First-principles data

formula; symmetry; functional; calculated least direct gap [eV]; density [g/cm³]
NaMnPd2O6; C2/m; HSE; 2.57; 4.81